Be3CdSeTe3 (R3m) by SevenNet-l3i5 (machine-learned potential) -> elastic stiffness coefficient c44 15.65 GPa, ν_VRH 0.324, longitudinal wave velocity of the polycrystalline aggregate 3.607 km s⁻¹, transverse elastic wave velocity in the polycrystal 1.842 km s⁻¹, ΘD (elastic) 212.1 K
La3Y3Zn3AlGa2 (Imm2) by DFT (r2SCAN) -> lowest Γ-point phonon frequency excluding acoustic modes (imaginary reported as negative) 47.23 cm^-1